Crystal, Space group, System, Theory, Result
Au₂Ir, "I4/mmm, no. 139", -, optB88-vdW, density of states within about 0.2 eV of the Fermi energy 1.076 states/eV per atom; average vF 3.423 10⁵ m/s; spin polarisation of the electronic states near the Fermi level -7.17 %; maximum local spin moment 0.312 μ_B
BNiRh₂Sc, "P4/mmm, no. 123", -3% biaxial strain in the (110) plane, HSE06, density of states within about 0.2 eV of the Fermi energy 0.038 states/eV per atom; strain energy Es 27.82 meV/atom; mean in-plane stress (negative in compression) -11.82 GPa
Ge₂Sn, "I4̄m2, no. 119", -, LDA, density of states within about 0.2 eV of the Fermi energy 0.037 states/eV per atom
Co₂SiSn₂, "P3̄m1, no. 164", -, MS2, density of states within about 0.2 eV of the Fermi energy 0.590 states/eV per atom
CaGaNSi, "P4/nmm, no. 129", -, r2SCAN, density of states within about 0.2 eV of the Fermi energy 0.129 states/eV per atom
OTi₆, "P3̄1m, no. 162", -, r2SCAN, density of states within about 0.2 eV of the Fermi energy 0.684 states/eV per atom
C₂Hf₄SSi, "P6̄m2, no. 187", -, AM05, density of states within about 0.2 eV of the Fermi energy 0.318 states/eV per atom
CuPtTi₄, "P4/mmm, no. 123", -, BEEF-vdW, density of states within about 0.2 eV of the Fermi energy 0.732 states/eV per atom
La₃S₂Se, "P3̄m1, no. 164", on the lattice of Y3SeS2, optB88-vdW, density of states within about 0.2 eV of the Fermi energy 0.500 states/eV per atom
Mn₂TaTi₄V₃, "Amm2, no. 38", +1% uniaxial strain along [100], PBEsol, density of states within about 0.2 eV of the Fermi energy 1.491 states/eV per atom
BC₂In₂, "I4/mmm, no. 139", -, HSE12, density of states within about 0.2 eV of the Fermi energy 0.100 states/eV per atom; VRH shear modulus G 66.22 GPa; Hill-averaged Young's modulus 168.5 GPa; elastic stiffness c11 222.1 GPa; elastic stiffness c12 67.95 GPa; elastic stiffness c13 37.57 GPa
dicobalt silicide (Co₂Si), "P6₃/mmc, no. 194", -, LDA, density of states within about 0.2 eV of the Fermi energy 0.876 states/eV per atom
BaGa₄Ge₃, "P4/mmm, no. 123", -, AM05, density of states within about 0.2 eV of the Fermi energy 0.339 states/eV per atom
Al₂GeRu₂, "P3̄m1, no. 164", -, r2SCAN, density of states within about 0.2 eV of the Fermi energy 0.477 states/eV per atom
WAl4, I4/m, -, PBEsol, density of states within about 0.2 eV of the Fermi energy 0.510 states/eV per atom; isotropically averaged Drude plasma energy 3.381 eV; intraband plasma frequency ωp (E ∥ ab) 3.347 eV; intraband plasma frequency ωp (E ∥ c) 3.449 eV; ⟨ρλ⟩ (orientational average) 16.50 10⁻¹⁶ Ω m²; basal-plane resistivity scaling figure of merit (ρ0λ) 16.37 10⁻¹⁶ Ω m²
Ba₄PSi, "P4/mmm, no. 123", -, PBEsol, density of states within about 0.2 eV of the Fermi energy 0.753 states/eV per atom; VRH shear modulus G 10.06 GPa; Hill-averaged Young's modulus 26.91 GPa; elastic stiffness c11 41.44 GPa; elastic stiffness c12 27.39 GPa; elastic stiffness c13 13.87 GPa